Calculated properties

ordered Mg0.5Cd0.5Se (P3m1); r2SCAN and r2SCAN+rVV10 (remark: signs depend on the cell's orientation); ionic contribution to the electro-optic coefficient r22 0.62 pm/V; ionic contribution to the electro-optic coefficient r33 -0.33 pm/V; ionic contribution to the electro-optic coefficient r13 -0.35 pm/V; ionic contribution to the electro-optic coefficient r51 -0.24 pm/V
Rb2SrV4O12 (P4/nbm); DFT (r2SCAN); vibrational Helmholtz energy A_vib at 50 K 67 meV per atom; vibrational Helmholtz energy A_vib at 100 K 63 meV per atom; vibrational Helmholtz energy A_vib at 200 K 49 meV per atom; vibrational Helmholtz energy A_vib at 298 K 26 meV per atom; vibrational Helmholtz energy A_vib at 600 K -78 meV per atom; vibrational Helmholtz energy A_vib at 1000 K -271 meV per atom